crystal & system & functional & remark & result \\
\hline
OH-terminated amorphous SiO$_2$ (4.1 OH nm⁻²) & reaction [C4H12NSi]* + CoCp(CO)2 → [C4H12NSi]Co(C5H5)(CO)* + CO (CoCp(CO)2 = dicarbonyl(cyclopentadienyl)cobalt) at a full inhibitor layer of bis(dimethylamino)dimethylsilane (bound by SiMe2(NMe2)2 + H* → SiC4H12N* + C2H7N; 2.1 per nm²), less one molecule per cell,, 1.45 nm² slab cell, gas phase at 10 Pa & transition-state theory on rev-vdW-DF2//r2SCAN+rVV10 & not checked against measurements; one patch of a glass that a learned potential made; the reference layer relaxed to a lower form; the slab has a lower form; with estimated vibrations & log10 of the net rate per site in s⁻¹, ignoring competing reactions (150 °C) -16.5; log10 of the net rate per site in s⁻¹, ignoring competing reactions (250 °C) -13.5; log10 of the net rate per site in s⁻¹, ignoring competing reactions (350 °C) -11.3 \\
hydroxylated monoclinic HfO2(-111), with 2.3 terminal OH and 2.3 bridging OH per nm² & bis(cyclopentadienyl)ruthenium adsorbed, 1.31 nm² cell & transition-state theory on r2SCAN+rVV10 & not checked against measurements; the reference surface relaxed to a lower form & Arrhenius activation energy of molecular desorption (250 °C) 0.73 eV; log10 of the prefactor of molecular desorption in s⁻¹ (250 °C) 16.3; log10 of the rate constant of molecular desorption in s⁻¹ (150 °C) 7.6; log10 of the rate constant of molecular desorption in s⁻¹ (250 °C) 9.3; log10 of the rate constant of molecular desorption in s⁻¹ (350 °C) 10.4; log10 of the rate constant of molecular desorption in s⁻¹ (450 °C) 11.2 \\
NH$_2$/H-terminated Si(100)-(2×1) (one of each per dimer, all NH$_2$ on the same side of the dimer row) & reaction N-H* + Hf(NEtMe)4 → N-Hf(NEtMe)3* + HNEtMe (Hf(NEtMe)4 = tetrakis(ethylmethylamido)hafnium), 1.18 nm² slab cell, gas phase at 10 Pa & transition-state theory on ωB97M-V//r2SCAN+rVV10 & r2SCAN+rVV10 missed its lab check on sticking probabilities; crowded by its periodic images & log10 of the net rate per site in s⁻¹, ignoring competing reactions (150 °C) 3.4; log10 of the net rate per site in s⁻¹, ignoring competing reactions (250 °C) 1.9; log10 of the net rate per site in s⁻¹, ignoring competing reactions (350 °C) 0.8; log10 of the net rate per site in s⁻¹, ignoring competing reactions (450 °C) 0.0 \\
bare Mo(110) slab & MoO2Cl2 adsorbed on a full inhibitor layer of octylphosphonic acid (bound by OctPO3H2 → PC8H18O3* + ½ H2; 5.9 per nm²), less one molecule per cell,, 1.54 nm² periodic slab model & r2SCAN+rVV10 & not checked against measurements; it binds more strongly between the inhibitors; the reference layer relaxed to a lower form & molecular adsorption energy (negative if bound) -0.87 eV \\
clean TiN (100) facet & reaction [C6H6N]* + SiH3(NSi2H6) → NSi2H6* + [C6H6N]SiH3* at a full inhibitor layer of aniline (bound by aniline → C6H6N* + ½ H2; 4.5 per nm²), less one molecule per cell,, 1.78 nm² periodic slab model & r2SCAN+rVV10 & not checked against measurements & reaction energy (from the separated reactants to the adsorbed products) -0.18 eV \\
bare W(110) slab & H2O adsorbed on a full inhibitor layer of CF3COOH (bound by CF3COOH → C2OF3* + O* + ½ H2; 3.4 per nm²), 1.48 nm² periodic slab model & rev-vdW-DF2//r2SCAN+rVV10 & r2SCAN+rVV10 missed its lab check on layers' densities and losses & molecular adsorption energy (negative if bound) -0.78 eV \\
bare Ru(0001) slab & reaction HfCp2Me2 → C12H15Hf* + H* (by C-H scission; HfCp2Me2 = bis(cyclopentadienyl)dimethylhafnium) at a full inhibitor layer of butanal (bound by butanal → C4H7O* + ½ H2; 3.8 per nm²), less one molecule per cell,, 1.57 nm² slab cell, gas phase at 10 Pa & transition-state theory on rev-vdW-DF2//r2SCAN+rVV10 & not checked against measurements; an unconfirmed saddle; with estimated vibrations & Arrhenius activation energy of the reaction from the adsorbed state (250 °C) 0.05 eV; log10 of the rate constant of the reaction from the adsorbed state in s⁻¹ (250 °C) 10.1; log10 of the reverse rate constant in s⁻¹ (250 °C) 7.6; log10 of the reaction probability per collision (250 °C) -1.3 \\
bare Cu(111) slab & HfCl4 adsorbed on a full inhibitor layer of butylsilane (bound by SiH3(nBu) → SiC4H11* + ½ H2; 6.1 per nm²), 1.48 nm² periodic slab model & optB88-vdW//r2SCAN+rVV10 & not checked against measurements & molecular adsorption energy (negative if bound) -0.45 eV \\
bare Co(0001) slab & reaction Ru(acac)3 → C15H20O6Ru* + H* (by C-H scission; Ru(acac)3 = tris(acetylacetonato)ruthenium), 1.47 nm² periodic slab model & optB88-vdW//r2SCAN+rVV10 & not checked against measurements & reaction energy (from the separated reactants to the adsorbed products) -1.87 eV \\
OH-terminated amorphous Al$_2$O$_3$ (7.2 OH nm⁻²) & WOCl4 adsorbed on a full inhibitor layer of aniline (bound by aniline + OH* → C6H6N* + H2O; 4.5 per nm²), less one molecule per cell,, 1.11 nm² slab cell, gas phase at 10 Pa & transition-state theory on HSE06-D3(BJ)//r2SCAN+rVV10 & not checked against measurements; its electronic state is in doubt; one patch of a glass that a learned potential made; the slab has a lower form; with estimated vibrations & log10 of the equilibrium fractional coverage by the intact molecule, ignoring reactions (400 °C) -8.4 \\
a-MoO$_3$ with 4.1 OH/nm² (Mo native oxide model) & reaction Ru(EtCp)2 → C14H17Ru* + H* (by C-H scission, and then H2O leaves to the gas; Ru(EtCp)2 = bis(ethylcyclopentadienyl)ruthenium) at a full inhibitor layer of 3-hexyne (bound by hexyne + H* → C6H11*; 2.7 per nm²), less one molecule per cell,, 1.46 nm² slab cell, gas phase at 10 Pa & transition-state theory on rev-vdW-DF2//r2SCAN+rVV10 & not checked against measurements; from a constrained structure, not a true saddle; its electronic state is in doubt; one patch of a glass that a learned potential made; with estimated vibrations & Arrhenius activation energy of the reaction from the adsorbed state (250 °C) 1.30 eV; log10 of the rate constant of the reaction from the adsorbed state in s⁻¹ (250 °C) 1.1; log10 of the reverse rate constant in s⁻¹ (250 °C) 5.4; log10 of the reaction probability per collision (250 °C) -11.3 \\
amorphous Si$_3$N$_4$ with 4.3×10¹⁴ cm⁻² NH$_2$ and 4.3×10¹⁴ cm⁻² NH & reaction [C6H5O]* + MoCl5 → Cl* + [C6H5O]MoCl4 at a full inhibitor layer of phenol (bound by phenol → C6H5O* + H*; 1.7 per nm²), 1.16 nm² slab cell, gas phase at 10 Pa & transition-state theory on optB88-vdW//r2SCAN+rVV10 & not checked against measurements; from a constrained structure, not a true saddle; its edge-sharing tetrahedra may be unusually reactive; one patch of a glass that a learned potential made; the slab has a lower form; with estimated vibrations & log10 of the rate constant of the reaction from the adsorbed state in s⁻¹ (400 °C) -1.9 \\
OH-terminated wurtzite ZnO(0001) with a bridging hydroxyl density of 5.6 nm⁻² & reaction O-[C3H9Si]* + Hf(NMe2)4 → O-Hf(NMe2)3* + [C3H9Si]NMe2 (Hf(NMe2)4 = tetrakis(dimethylamido)hafnium) at a full inhibitor layer of (dimethylamino)trimethylsilane (bound by SiMe3(NMe2) + H* → SiC3H9* + C2H7N; 2.8 per nm²), less one molecule per cell,, 1.44 nm² slab cell, gas phase at 10 Pa & transition-state theory on rev-vdW-DF2//r2SCAN+rVV10 & not checked against measurements; an unconfirmed saddle; the polar slab has an unscreened field; with estimated vibrations & log10 of the net rate per site in s⁻¹, ignoring competing reactions (150 °C) -9.9; log10 of the net rate per site in s⁻¹, ignoring competing reactions (250 °C) -9.4; log10 of the net rate per site in s⁻¹, ignoring competing reactions (350 °C) -9.1 \\